Relaxed structures from a DFT study of these cases:
- an O vacancy with added S near the interface of amorphous SiO2 on amorphous InGaZnO4
- an O vacancy near the interface of amorphous SiO2 on amorphous InGaZnO4

They can include metastable forms and reference structures, such as a clean host or a free molecule. Learned potentials proposed many of the starting structures, and made any amorphous part.

A periodic cell (Ga20In20O149SSi35Zn20, charge +2, net moment 2 μB), relaxed in r2SCAN:
245
Lattice="11 0 0 0 11 0 0 0 26.3236" pbc="T T T"
Si 9.351 10.092 0.137
O 4.795 10.294 0.066
O 7.659 9.98 0.209
O 6.77 1.898 0.357
O 9.809 0.561 0.467
O 4.69 3.744 0.547
O 1.568 7.505 0.516
Zn 8.883 2.159 0.586
Zn 0.484 5.817 0.643
Ga 6.313 0.177 0.738
O 2.202 2.548 0.767
O 2.143 10.472 0.82
In 5.413 5.797 0.904
O 9.575 6.031 1.051
O 6.659 7.463 1.15
O 10.024 9.042 1.202
In 8.641 7.584 1.926
Ga 0.925 8.73 1.922
Zn 3.008 3.913 2.019
In 1.909 1.026 2.21
O 9.079 3.234 2.173
O 1.085 4.755 2.236
O 6.065 10.828 2.5
O 4.317 5.416 2.669
Zn 4.621 9.415 2.686
O 2.713 8.478 2.832
Ga 10.711 3.624 2.877
O 10.973 7.492 3.11
O 6.033 2.868 3.171
O 0.741 10.27 3.151
O 3.519 10.956 3.346
O 0.491 2.045 3.376
Zn 7.882 2.477 3.445
O 3.177 2.564 3.471
Zn 3.677 7.012 3.727
O 8.171 8.57 3.695
Ga 5.572 4.533 3.787
O 7.03 5.654 3.909
Zn 0.797 5.924 3.943
Zn 7.409 10.312 3.862
In 5.037 1.247 4.014
O 8.567 0.843 4.243
O 5.143 8.251 4.228
Ga 2.257 9.859 4.155
O 10.365 4.529 4.515
In 10.649 0.619 4.674
In 9.975 8.197 4.808
O 2.438 6.16 4.946
Zn 6.842 7.43 4.853
Ga 2.546 2.227 5.178
O 6.173 10.933 5.284
O 1.756 0.577 5.426
In 8.41 4.937 5.355
O 4.788 4.61 5.457
O 7.28 3.165 5.624
O 2.674 9.034 5.708
O 10.568 9.857 5.799
O 8.618 6.953 5.863
Zn 5.031 9.366 5.93
O 4.253 1.92 5.951
O 0.229 7 6.102
O 10.092 1.852 6.339
O 1.851 3.58 6.273
Zn 10.853 3.645 6.337
Ga 3.157 4.972 6.268
In 7.903 1.221 6.366
Ga 1.942 7.532 6.49
Ga 5.628 3.49 6.731
O 6.199 7.962 6.87
O 9.42 4.758 7.288
In 1.991 10.492 7.264
O 3.195 6.446 7.403
Ga 9.997 6.613 7.475
O 8.116 10.488 7.527
O 6.13 1.834 7.648
O 4.246 10.153 7.57
Ga 4.504 0.973 7.677
Zn 9.996 9.836 7.663
O 6.483 4.883 7.769
O 3.967 3.936 7.906
Ga 7.499 8.772 7.903
Zn 5.291 6.601 7.99
O 1.596 8.597 8.162
O 2.749 1.266 8.286
O 9.213 8.098 8.289
Zn 10.358 1.654 8.35
O 8.477 2.209 8.496
Ga 2.399 3.058 8.485
O 0.316 10.978 8.481
Ga 7.935 4.018 8.609
O 0.399 6.118 8.723
O 0.559 3.232 8.771
Ga 6.843 1.431 9.424
In 2.262 6.972 9.385
O 4.378 7.605 9.467
Ga 10.772 4.674 9.641
O 6.83 9.011 9.623
O 5.046 0.688 9.709
In 4.767 9.598 9.715
Zn 4.897 4.199 9.812
O 8.936 4.939 9.88
O 6.614 3.223 10.045
Zn 0.899 9.639 9.976
O 3.173 3.079 10.275
O 3.38 5.617 10.604
O 6.191 5.88 10.659
O 2.833 10.085 10.704
In 3.1 1.109 10.836
O 10.25 10.285 10.824
O 7.596 0.643 10.94
In 8.324 9.558 10.93
O 1.362 7.999 11.097
Ga 7.942 5.852 11.171
O 0.477 4.961 11.334
Ga 4.726 6.773 11.252
O 9.7 2.497 11.392
Zn 2.325 4.271 11.541
Ga 10.499 0.872 11.746
O 8.934 7.319 11.664
O 1.22 1.53 11.837
In 7.683 2.587 11.869
O 4.751 8.514 12.014
In 0.141 6.893 12.362
Zn 10.398 3.876 12.582
O 7.838 4.619 12.571
In 2.675 8.916 12.675
O 3.584 1.165 12.95
O 5.736 2.681 12.862
O 7.543 9.446 12.893
O 4.505 5.797 13.087
O 9.912 0.051 13.383
O 2.46 4.133 13.481
O 2.14 6.854 13.456
Ga 5.749 9.123 13.521
Zn 8.525 7.87 13.575
O 5.88 0.114 13.717
Zn 7.897 0.177 13.742
Si 4.998 1.46 13.665
In 6.084 4.577 13.666
O 10.259 5.522 13.693
O 10.405 8.395 13.69
O 1.373 10.186 13.7
In 1.762 1.916 13.844
Si 3.071 5.601 13.918
O 8.168 2.07 14.053
O 10.786 2.691 14.075
Si 10.842 9.897 14.108
O 6.639 7.622 14.388
O 4.082 9.099 14.486
Si 9.442 2.536 14.971
O 4.654 2.088 15.129
Si 9.804 5.441 15.235
O 6.394 5.199 15.541
O 3.474 5.57 15.508
O 8.677 6.617 15.483
O 9.12 4.017 15.57
Si 7.03 6.66 15.653
O 10.426 10.041 15.689
O 1.767 1.696 15.826
Si 4.003 9.485 16.066
O 9.664 1.527 16.212
O 0.088 5.688 16.173
O 2.641 10.246 16.442
O 5.347 10.356 16.354
O 7.896 10.643 16.371
Si 9.492 10.973 16.609
Si 4.763 2.153 16.735
Si 2.272 0.741 16.984
Si 3.634 5.068 17.034
O 4.516 3.697 17.144
O 6.651 7.324 17.071
O 4.152 8.229 17.062
Si 6.538 0.016 17.202
O 6.248 1.635 17.188
O 3.691 1.307 17.569
O 2.15 4.863 17.638
Si 0.656 5.516 17.66
Si 5.268 7.434 17.911
O 4.543 5.982 18.047
O 1.256 0.7 18.23
O 9.823 10.745 18.164
O 0.752 7.006 18.294
O 10.66 4.582 18.531
O 6.581 10.522 18.733
Si 10.865 0.635 19.035
S 6.21 3.87 19.047
O 10.149 2.075 19.227
O 5.742 8.09 19.317
O 2.754 8.113 19.694
Si 10.443 3.558 19.763
Si 1.318 7.364 19.756
Si 5.94 9.611 19.908
O 3.26 3.862 20.314
O 4.43 10.047 20.314
O 1.54 5.96 20.517
O 0.125 10.973 20.469
O 0.308 8.332 20.563
O 0.777 3.464 20.665
Si 4.783 4.062 20.729
O 9.219 4.088 20.709
O 5.045 5.622 20.95
Si 3.4 8.963 20.925
Si 1.931 4.498 21.035
Si 0.631 9.727 21.349
O 6.797 9.743 21.257
O 2.221 9.776 21.654
O 5.221 3.081 21.898
O 4.105 7.901 21.952
Si 5.018 6.607 22.247
Si 8.954 3.979 22.309
O 6.552 6.997 22.448
O 7.717 2.982 22.569
O 2.181 4.66 22.611
O 6.145 0.842 22.812
O 10.909 9.787 22.768
Si 6.828 10.364 22.781
O 8.971 8.046 22.864
Si 6.26 2.429 22.987
O 10.311 3.496 23.026
O 8.59 5.42 23
O 8.407 10.615 23.088
Si 7.93 6.894 23.255
Si 9.498 9.48 23.443
O 4.464 5.674 23.471
Si 2.987 5.105 23.932
O 6.157 9.391 23.856
O 5.827 2.912 24.467
Si 10.647 3.463 24.62
O 2.341 6.403 24.669
O 3.005 3.756 24.834
O 0.805 2.367 24.86
O 7.646 6.929 24.856
O 9.73 9.436 25.027
O 2.856 9.121 25.08
O 3.071 0.97 25.161
O 10.963 4.947 25.231
O 9.188 3.179 25.312
Si 2.31 2.405 25.475
In 8.757 5.272 25.685
Si 2.758 7.604 25.696
In 6.218 8.47 25.662
Si 3.193 10.502 25.91
Si 5.992 3.221 26.062
O 4.312 7.279 26.165
O 6.914 4.561 26.29

A periodic cell (Ga20In20O149SSi35Zn20), relaxed in r2SCAN:
245
Lattice="11 0 0 0 11 0 0 0 26.3236" pbc="T T T"
O 6.898 4.564 0.014
O 4.806 10.324 0.003
Si 9.339 10.097 0.113
O 7.648 9.985 0.18
O 9.8 0.561 0.463
O 6.774 1.908 0.505
O 1.542 7.514 0.515
Zn 8.882 2.16 0.645
O 4.676 3.75 0.61
Zn 0.453 5.808 0.604
O 2.19 2.545 0.745
Ga 6.31 0.164 0.75
O 2.172 10.484 0.814
In 5.395 5.822 0.912
O 9.544 6.051 0.992
O 6.629 7.498 1.133
O 10.007 9.039 1.176
In 8.613 7.59 1.893
Ga 0.912 8.714 1.926
Zn 3.003 3.906 2.006
In 1.918 1.026 2.203
O 9.053 3.256 2.214
O 1.063 4.754 2.21
O 6.051 10.765 2.501
O 4.31 5.425 2.678
Zn 4.616 9.376 2.724
O 2.715 8.464 2.839
Ga 10.7 3.626 2.886
O 10.962 7.479 3.098
O 0.743 10.257 3.127
O 6.001 2.845 3.18
O 0.458 2.023 3.331
O 3.518 10.938 3.351
O 3.143 2.55 3.457
Zn 7.861 2.496 3.49
O 8.156 8.545 3.679
Ga 5.557 4.519 3.785
Zn 3.663 6.998 3.757
O 7.021 5.631 3.918
Zn 0.796 5.915 3.932
Zn 7.407 10.287 3.875
In 5.043 1.208 4.025
O 8.557 0.827 4.231
Ga 2.243 9.854 4.162
O 5.138 8.217 4.274
O 10.37 4.53 4.526
In 10.642 0.613 4.654
In 9.952 8.175 4.796
O 2.425 6.131 4.94
Zn 6.832 7.399 4.888
Ga 2.558 2.208 5.181
O 6.172 10.887 5.292
O 1.748 0.559 5.402
In 8.4 4.935 5.389
O 4.772 4.579 5.451
O 7.295 3.144 5.58
O 2.644 9.006 5.708
O 10.569 9.841 5.761
O 4.257 1.886 5.928
O 8.593 6.955 5.862
Zn 5.039 9.31 5.979
O 0.194 6.992 6.098
O 10.111 1.855 6.313
O 1.871 3.556 6.29
Ga 3.165 4.978 6.289
In 7.928 1.229 6.364
Zn 10.871 3.649 6.35
Ga 1.895 7.521 6.515
Ga 5.639 3.499 6.735
O 6.22 7.933 6.948
O 9.448 4.766 7.296
In 1.999 10.479 7.259
O 3.022 6.386 7.444
Ga 10.008 6.614 7.508
O 8.168 10.494 7.483
O 6.14 1.821 7.612
Zn 10.039 9.82 7.638
O 4.243 10.136 7.571
Ga 4.51 0.956 7.672
O 6.599 4.903 7.654
O 4.011 3.901 7.901
Ga 7.524 8.816 7.898
O 2.746 1.257 8.215
O 1.563 8.606 8.172
Zn 10.362 1.649 8.348
O 9.225 8.113 8.287
Ga 2.394 3.035 8.438
Zn 5.662 6.589 8.357
O 8.494 2.213 8.454
O 0.318 10.986 8.466
Ga 7.962 4.019 8.604
O 0.555 3.242 8.744
O 0.365 6.139 8.774
Ga 6.828 1.453 9.404
In 2.283 6.951 9.396
O 4.354 7.609 9.477
O 6.846 9.061 9.61
O 5.037 0.695 9.679
Ga 10.771 4.663 9.662
In 4.766 9.59 9.738
Zn 4.841 4.093 9.838
O 6.625 3.284 9.924
O 8.938 4.896 9.928
Zn 0.909 9.627 9.973
O 3.126 3.032 10.238
O 6.269 6.07 10.421
O 3.466 5.55 10.577
O 2.832 10.093 10.701
O 7.671 0.678 10.847
In 3.114 1.105 10.921
In 8.353 9.616 10.918
O 10.305 10.311 10.856
O 1.371 7.983 11.081
Ga 7.915 5.828 11.219
O 0.521 4.96 11.328
Ga 4.77 6.716 11.304
O 9.763 2.51 11.414
Zn 2.352 4.256 11.524
O 8.95 7.283 11.67
Ga 10.561 0.884 11.819
In 7.736 2.637 11.81
O 1.258 1.594 11.936
O 4.768 8.493 12.004
O 5.711 2.481 12.339
In 0.128 6.892 12.353
Zn 10.561 3.827 12.617
O 7.603 4.623 12.583
In 2.69 8.908 12.68
O 7.566 9.47 12.847
O 3.587 1.063 12.998
O 4.555 5.705 13.065
O 9.911 0.044 13.408
O 2.174 6.845 13.385
Si 5.075 1.51 13.506
O 2.44 4.149 13.454
Ga 5.745 9.171 13.514
Zn 8.5 7.878 13.556
O 5.904 0.117 13.684
O 10.238 5.489 13.663
O 10.397 8.383 13.693
O 1.369 10.158 13.686
Zn 7.893 0.188 13.77
In 5.931 4.197 13.868
Si 3.105 5.605 13.89
In 1.901 2.006 13.957
O 8.198 2.096 14.005
O 10.847 2.665 14.135
Si 10.848 9.881 14.114
O 6.616 7.7 14.364
O 4.043 9.126 14.456
O 4.986 2.534 14.73
Si 9.453 2.539 14.965
Si 9.75 5.45 15.205
O 8.629 6.634 15.41
O 9.095 4.015 15.546
O 6.351 5.248 15.525
O 3.424 5.618 15.479
Si 6.97 6.694 15.603
O 10.474 10.037 15.698
O 2.068 1.948 15.942
Si 4.019 9.557 16.033
O 9.686 1.53 16.202
O 0.01 5.715 16.167
O 5.43 10.316 16.23
O 7.951 10.632 16.346
O 2.755 10.455 16.443
Si 9.535 10.976 16.609
O 6.304 1.63 17.043
O 4.375 3.68 17.032
Si 3.59 5.07 17.003
O 6.594 7.384 17.014
Si 6.55 0.034 17.109
Si 2.474 0.93 17.092
O 4.1 8.316 17.052
O 2.088 4.9 17.606
Si 0.598 5.527 17.648
Si 5.032 2.406 17.73
O 3.837 1.33 17.907
Si 5.209 7.454 17.861
O 4.462 6.032 17.987
O 1.305 0.845 18.209
O 9.904 10.769 18.157
O 0.668 7.017 18.291
O 10.608 4.595 18.538
O 6.531 10.525 18.649
Si 10.93 0.69 19.02
O 10.148 2.087 19.259
O 5.694 8.106 19.277
S 6.095 2.961 19.483
O 2.694 8.156 19.633
Si 1.28 7.372 19.731
Si 10.384 3.587 19.782
Si 5.9 9.633 19.842
O 4.394 10.052 20.297
O 3.19 3.81 20.362
O 0.225 10.988 20.434
O 1.553 5.985 20.5
O 0.273 8.333 20.561
O 0.697 3.53 20.713
O 9.152 4.095 20.729
Si 4.749 3.884 20.774
O 5.043 5.474 20.934
Si 3.388 8.933 20.883
Si 1.903 4.517 21.045
O 6.766 9.786 21.195
Si 0.638 9.724 21.331
O 2.22 9.704 21.687
O 4.103 7.827 21.847
O 4.944 3.153 22.214
Si 5.006 6.521 22.153
Si 8.855 3.97 22.313
O 6.535 6.96 22.379
O 7.555 3.063 22.59
O 2.111 4.711 22.632
O 10.864 9.817 22.725
Si 6.782 10.384 22.726
O 6.091 0.854 22.805
O 8.932 8.053 22.859
O 10.188 3.423 23.039
O 8.584 5.424 23.05
Si 6.128 2.442 23.054
O 8.363 10.626 23.055
Si 7.881 6.898 23.228
Si 9.459 9.499 23.407
O 4.441 5.714 23.47
O 6.132 9.38 23.794
Si 2.979 5.118 23.918
O 5.832 2.798 24.607
Si 10.599 3.447 24.611
O 2.324 6.395 24.7
O 0.788 2.381 24.838
O 3.004 3.768 24.832
O 7.573 6.94 24.831
O 9.714 9.465 24.993
O 3.044 0.976 25.128
O 2.842 9.126 25.073
O 10.922 4.947 25.188
O 9.169 3.17 25.366
Si 2.296 2.417 25.451
In 8.715 5.277 25.63
In 6.18 8.488 25.617
Si 2.738 7.612 25.698
Si 3.194 10.517 25.884
Si 5.991 3.204 26.16
O 4.289 7.302 26.181

A periodic cell (Ga20In20O149SSi35Zn20, charge +1, net moment 1 μB), relaxed in r2SCAN:
245
Lattice="11 0 0 0 11 0 0 0 26.3236" pbc="T T T"
O 6.885 4.574 0.024
O 4.789 10.326 0.039
Si 9.334 10.11 0.131
O 7.642 9.994 0.197
O 9.792 0.573 0.493
O 6.759 1.917 0.5
O 1.541 7.517 0.53
O 4.662 3.76 0.62
Zn 0.448 5.817 0.619
Zn 8.87 2.171 0.651
Ga 6.301 0.174 0.763
O 2.171 2.549 0.762
O 2.149 10.48 0.833
In 5.388 5.831 0.927
O 9.54 6.055 1.019
O 6.621 7.509 1.157
O 10.004 9.049 1.19
In 8.608 7.601 1.908
Ga 0.911 8.733 1.929
Zn 3.004 3.911 2.013
In 1.909 1.033 2.219
O 9.058 3.26 2.225
O 1.064 4.763 2.225
O 6.05 10.786 2.519
O 4.309 5.436 2.695
Zn 4.614 9.391 2.728
Ga 10.702 3.636 2.901
O 2.716 8.476 2.851
O 10.967 7.495 3.113
O 6.007 2.861 3.197
O 0.738 10.269 3.15
O 0.471 2.043 3.371
O 3.514 10.95 3.367
Zn 7.864 2.507 3.5
O 3.152 2.561 3.47
O 8.155 8.557 3.697
Ga 5.558 4.534 3.799
Zn 3.666 7.011 3.767
O 7.021 5.646 3.938
Zn 0.802 5.928 3.93
Zn 7.409 10.302 3.881
In 5.039 1.225 4.033
Ga 2.244 9.857 4.171
O 8.56 0.842 4.25
O 5.137 8.237 4.288
O 10.37 4.542 4.543
In 10.642 0.622 4.672
In 9.954 8.186 4.807
Zn 6.832 7.415 4.899
O 2.422 6.149 4.956
Ga 2.553 2.221 5.189
O 6.181 10.911 5.308
O 1.743 0.574 5.428
In 8.403 4.949 5.399
O 4.772 4.595 5.466
O 7.295 3.158 5.607
O 2.637 9.02 5.726
O 10.55 9.856 5.782
O 4.253 1.898 5.944
O 8.596 6.967 5.886
Zn 5.041 9.327 5.986
O 0.19 7.012 6.12
O 10.102 1.866 6.34
O 1.871 3.566 6.309
Ga 3.164 4.99 6.3
In 7.908 1.23 6.37
Zn 10.869 3.665 6.359
Ga 1.895 7.527 6.516
Ga 5.64 3.513 6.746
O 6.218 7.949 6.958
O 9.442 4.776 7.317
In 2.006 10.492 7.271
O 3.021 6.401 7.457
Ga 9.996 6.633 7.519
O 8.156 10.521 7.531
O 6.139 1.838 7.635
O 4.247 10.151 7.581
Ga 4.512 0.972 7.679
O 6.587 4.912 7.686
Zn 10.028 9.838 7.652
O 4.009 3.915 7.914
Ga 7.517 8.831 7.911
O 1.56 8.629 8.198
O 2.751 1.264 8.254
O 9.219 8.133 8.312
Zn 10.357 1.668 8.355
Ga 2.394 3.049 8.447
Zn 5.648 6.603 8.355
O 0.314 0.005 8.483
O 8.495 2.224 8.49
Ga 7.963 4.032 8.615
O 0.555 3.252 8.761
O 0.354 6.158 8.79
Ga 6.833 1.454 9.424
In 2.275 6.958 9.404
O 4.348 7.62 9.488
O 6.838 9.062 9.626
O 5.05 0.698 9.704
Ga 10.767 4.677 9.67
In 4.761 9.599 9.743
Zn 4.845 4.117 9.834
O 6.624 3.283 9.955
O 8.933 4.904 9.951
Zn 0.904 9.623 9.965
O 3.135 3.049 10.251
O 6.254 6.07 10.434
O 3.453 5.569 10.59
O 2.825 10.099 10.707
O 10.3 10.316 10.84
O 7.676 0.684 10.89
In 3.109 1.113 10.903
In 8.36 9.579 10.921
O 1.358 8.001 11.092
Ga 7.907 5.856 11.22
O 0.519 4.973 11.338
Ga 4.759 6.732 11.308
O 9.776 2.522 11.414
Zn 2.352 4.266 11.531
O 8.937 7.315 11.673
Ga 10.56 0.888 11.807
In 7.757 2.679 11.81
O 1.257 1.592 11.93
O 4.758 8.502 12.021
O 5.735 2.5 12.39
In 0.13 6.898 12.367
Zn 10.578 3.834 12.629
O 7.607 4.656 12.594
In 2.683 8.924 12.687
O 7.55 9.476 12.85
O 3.593 1.076 12.992
O 4.546 5.713 13.074
O 9.905 0.048 13.391
O 2.167 6.854 13.394
Si 5.07 1.506 13.523
O 2.43 4.154 13.464
Ga 5.734 9.172 13.532
Zn 8.496 7.893 13.575
O 5.899 0.123 13.725
Zn 7.89 0.211 13.71
O 10.232 5.496 13.669
O 10.393 8.394 13.696
O 1.365 10.178 13.698
In 1.887 1.995 13.945
In 5.94 4.238 13.862
Si 3.094 5.61 13.897
O 8.194 2.107 13.999
O 10.842 2.663 14.146
Si 10.842 9.893 14.117
O 6.618 7.707 14.379
O 4.033 9.135 14.473
O 4.98 2.564 14.73
Si 9.443 2.543 14.971
Si 9.75 5.453 15.213
O 8.63 6.639 15.423
O 9.088 4.02 15.549
O 6.35 5.255 15.54
O 3.422 5.624 15.487
Si 6.974 6.701 15.62
O 10.459 10.051 15.697
O 2.109 1.939 15.926
Si 4.002 9.546 16.054
O 9.657 1.531 16.208
O 0.015 5.707 16.17
O 5.408 10.312 16.268
O 7.939 10.614 16.383
O 2.736 10.438 16.478
Si 9.52 10.976 16.621
O 6.293 1.624 17.042
O 4.398 3.695 17.028
Si 3.585 5.085 17.01
O 6.593 7.386 17.03
Si 6.543 0.02 17.133
Si 2.453 0.923 17.096
O 4.087 8.295 17.058
O 2.09 4.896 17.615
Si 5.008 2.388 17.689
Si 0.596 5.526 17.655
O 3.817 1.335 17.92
Si 5.206 7.455 17.875
O 4.47 6.023 18.004
O 1.278 0.882 18.201
O 9.901 10.77 18.166
O 0.668 7.017 18.293
O 10.605 4.593 18.541
O 6.508 10.558 18.687
Si 10.914 0.703 19.029
O 10.117 2.092 19.267
O 5.69 8.116 19.286
S 6.076 3.011 19.464
Si 1.257 7.383 19.741
O 2.684 8.147 19.652
Si 10.37 3.591 19.788
Si 5.886 9.637 19.868
O 4.378 10.05 20.314
O 0.234 0.011 20.439
O 3.172 3.855 20.368
O 1.502 5.997 20.525
O 0.252 8.359 20.552
O 0.685 3.523 20.717
O 9.139 4.107 20.733
Si 4.714 3.924 20.803
O 5.069 5.491 20.949
Si 3.371 8.931 20.901
Si 1.868 4.533 21.063
O 6.751 9.785 21.22
Si 0.624 9.739 21.338
O 2.204 9.703 21.702
O 4.09 7.826 21.864
O 4.941 3.12 22.185
Si 5.003 6.534 22.181
Si 8.847 3.984 22.321
O 6.525 6.979 22.414
O 7.542 3.075 22.581
O 2.092 4.709 22.647
O 10.848 9.836 22.728
O 6.085 0.86 22.815
Si 6.771 10.385 22.751
O 8.928 8.065 22.88
O 10.179 3.434 23.047
Si 6.128 2.444 23.065
O 8.572 5.435 23.055
O 8.349 10.634 23.077
Si 7.881 6.909 23.252
Si 9.453 9.512 23.425
O 4.427 5.695 23.47
O 6.113 9.391 23.821
Si 2.96 5.117 23.935
O 5.812 2.827 24.604
Si 10.585 3.453 24.621
O 2.317 6.401 24.709
O 2.987 3.766 24.844
O 0.771 2.382 24.851
O 7.577 6.947 24.855
O 9.715 9.485 25.009
O 2.834 9.13 25.089
O 3.03 0.977 25.152
O 10.911 4.95 25.205
O 9.151 3.177 25.369
Si 2.276 2.417 25.467
In 6.176 8.494 25.64
In 8.71 5.283 25.657
Si 2.734 7.615 25.711
Si 3.179 10.518 25.907
Si 5.975 3.217 26.165
O 4.287 7.303 26.186

A periodic cell (Ga20In20O149SSi35Zn20, charge +2), relaxed in r2SCAN:
245
Lattice="11 0 0 0 11 0 0 0 26.3236" pbc="T T T"
Si 9.338 10.1 0.123
O 4.772 10.288 0.087
O 7.646 9.98 0.201
O 6.748 1.902 0.3
O 9.785 0.568 0.473
O 4.687 3.747 0.529
O 1.563 7.503 0.516
Zn 8.859 2.169 0.568
Zn 0.472 5.821 0.636
Ga 6.302 0.186 0.719
O 2.196 2.542 0.772
O 2.116 10.461 0.822
In 5.411 5.791 0.886
O 9.559 6.034 1.035
O 6.647 7.465 1.142
O 10.019 9.046 1.183
In 8.631 7.594 1.907
Ga 0.922 8.741 1.906
Zn 3.009 3.911 2.009
In 1.901 1.024 2.212
O 9.073 3.234 2.165
O 1.079 4.755 2.229
O 6.066 10.848 2.489
O 4.316 5.415 2.66
Zn 4.621 9.421 2.666
O 2.712 8.481 2.828
Ga 10.705 3.624 2.868
O 10.974 7.498 3.101
O 6.033 2.873 3.174
O 0.736 10.27 3.155
O 3.516 10.956 3.34
O 0.488 2.049 3.38
Zn 7.88 2.474 3.434
O 3.176 2.566 3.47
Zn 3.677 7.014 3.717
O 8.17 8.574 3.685
Ga 5.564 4.537 3.785
Zn 7.408 10.318 3.848
O 7.022 5.657 3.909
Zn 0.802 5.928 3.923
In 5.032 1.25 4.007
Ga 2.257 9.853 4.149
O 8.566 0.848 4.244
O 5.14 8.261 4.22
O 10.361 4.535 4.505
In 10.647 0.618 4.674
Zn 6.841 7.437 4.84
In 9.974 8.197 4.799
O 2.436 6.167 4.944
Ga 2.542 2.228 5.175
In 8.408 4.94 5.345
O 6.174 10.937 5.277
O 1.753 0.577 5.427
O 4.783 4.615 5.461
O 7.275 3.172 5.638
O 2.663 9.038 5.711
O 10.55 9.859 5.802
O 4.25 1.923 5.949
O 8.616 6.956 5.857
Zn 5.035 9.372 5.922
O 0.227 7.008 6.109
O 10.093 1.852 6.34
O 1.842 3.582 6.265
Zn 10.847 3.647 6.319
Ga 3.147 4.969 6.264
In 7.9 1.221 6.362
Ga 1.941 7.533 6.489
Ga 5.621 3.489 6.731
O 6.196 7.964 6.866
O 9.418 4.76 7.282
In 1.981 10.493 7.265
O 3.193 6.445 7.403
Ga 9.995 6.613 7.474
O 8.1 10.494 7.543
O 6.123 1.829 7.648
O 4.249 10.15 7.568
Ga 4.496 0.971 7.672
Zn 9.984 9.84 7.666
O 6.467 4.88 7.789
O 3.956 3.933 7.912
Ga 7.494 8.768 7.905
Zn 5.276 6.598 7.966
O 1.607 8.599 8.179
O 2.745 1.26 8.282
O 9.209 8.097 8.29
Zn 10.362 1.658 8.35
O 8.477 2.208 8.49
Ga 2.401 3.047 8.502
O 0.307 10.973 8.49
Ga 7.936 4.014 8.6
O 0.399 6.119 8.73
O 0.564 3.229 8.791
Ga 6.845 1.419 9.41
In 2.266 6.965 9.388
O 4.391 7.59 9.474
Ga 10.773 4.676 9.648
O 6.83 8.993 9.631
O 5.042 0.682 9.716
In 4.768 9.591 9.704
Zn 4.904 4.185 9.818
O 8.936 4.941 9.87
O 6.62 3.209 10.044
Zn 0.909 9.633 9.988
O 3.182 3.066 10.291
O 3.373 5.615 10.621
O 6.189 5.836 10.732
O 2.845 10.08 10.72
O 7.594 0.624 10.924
In 3.128 1.102 10.884
In 8.328 9.553 10.932
O 10.264 10.269 10.852
O 1.38 7.976 11.124
Ga 7.96 5.849 11.171
Ga 4.728 6.767 11.258
O 9.705 2.474 11.398
O 0.452 4.955 11.358
Zn 2.3 4.264 11.528
O 8.93 7.327 11.67
Ga 10.518 0.861 11.769
O 1.238 1.52 11.858
In 7.684 2.556 11.858
O 4.766 8.502 12.027
In 0.157 6.881 12.399
Zn 10.316 3.896 12.596
O 7.906 4.592 12.562
In 2.695 8.888 12.678
O 5.752 2.707 12.858
O 7.53 9.468 12.905
O 3.598 1.212 13.014
O 4.512 5.786 13.112
O 9.926 0.04 13.409
O 2.455 4.117 13.469
O 2.155 6.825 13.527
Ga 5.758 9.125 13.536
In 6.136 4.607 13.639
Zn 8.523 7.878 13.577
Si 5.018 1.521 13.71
O 10.234 5.538 13.728
O 10.396 8.384 13.707
O 1.391 10.15 13.682
O 5.879 0.161 13.789
Zn 7.905 0.175 13.78
In 1.761 1.982 13.853
Si 3.089 5.559 13.936
O 8.168 2.068 14.058
O 10.773 2.702 14.076
Si 10.868 9.881 14.111
O 6.676 7.598 14.388
O 4.095 9.089 14.484
Si 9.439 2.525 14.983
O 4.699 2.259 15.164
Si 9.803 5.43 15.277
O 6.401 5.182 15.541
O 3.533 5.402 15.528
O 9.12 3.999 15.598
O 8.683 6.598 15.576
Si 7.035 6.645 15.679
O 10.519 10.028 15.704
O 1.815 1.79 15.84
Si 4.009 9.501 16.057
O 9.665 1.49 16.202
O 0.12 5.642 16.181
O 5.396 10.298 16.34
O 2.683 10.333 16.403
O 7.973 10.522 16.371
Si 9.552 10.934 16.612
Si 4.901 2.119 16.753
Si 2.316 0.813 16.978
O 6.377 1.547 17.041
Si 3.631 5.077 17.092
O 6.577 7.325 17.063
O 4.091 8.264 17.074
Si 6.609 10.934 17.171
O 4.741 3.71 17.419
O 3.759 1.359 17.556
O 2.159 4.736 17.635
Si 0.682 5.465 17.67
Si 5.212 7.469 17.922
O 4.423 6.057 18.072
O 1.309 0.763 18.23
O 9.897 10.736 18.164
O 0.854 6.96 18.271
O 10.658 4.584 18.549
O 6.592 10.514 18.721
S 5.926 3.759 18.784
Si 10.912 0.662 19.031
O 10.154 2.079 19.214
O 5.718 8.112 19.316
O 2.78 8.099 19.721
Si 10.42 3.558 19.778
Si 1.342 7.357 19.755
Si 5.932 9.628 19.911
O 3.201 3.862 20.304
O 4.423 10.062 20.327
O 0.18 0.004 20.463
O 0.313 8.356 20.502
Si 4.754 4.09 20.598
O 1.504 5.967 20.551
O 0.742 3.465 20.691
O 9.192 4.086 20.714
O 4.965 5.649 20.915
Si 3.41 8.963 20.952
Si 1.901 4.497 21.057
Si 0.634 9.73 21.33
O 6.795 9.752 21.254
O 2.216 9.76 21.673
O 5.293 3.15 21.777
O 4.113 7.916 21.987
Si 4.994 6.585 22.23
Si 8.95 3.985 22.317
O 6.535 6.967 22.432
O 7.732 2.98 22.605
O 2.155 4.649 22.631
O 10.879 9.784 22.73
O 6.117 0.871 22.76
O 8.934 8.066 22.848
Si 6.808 10.396 22.77
Si 6.238 2.464 22.922
O 10.314 3.51 23.026
O 8.596 5.43 23.016
O 8.388 10.643 23.083
Si 7.909 6.9 23.242
Si 9.471 9.497 23.423
O 4.453 5.663 23.47
Si 2.98 5.098 23.936
O 6.137 9.431 23.855
O 5.772 2.927 24.409
Si 10.645 3.468 24.618
O 2.334 6.397 24.674
O 2.992 3.751 24.843
O 7.63 6.95 24.845
O 0.792 2.363 24.867
O 9.72 9.458 25.007
O 2.843 9.118 25.079
O 3.055 0.962 25.169
O 10.962 4.952 25.23
O 9.185 3.189 25.308
Si 2.298 2.401 25.478
In 6.204 8.473 25.646
In 8.749 5.284 25.657
Si 2.751 7.599 25.693
Si 3.174 10.495 25.915
Si 5.968 3.227 26.003
O 6.895 4.565 26.23
O 4.306 7.281 26.161
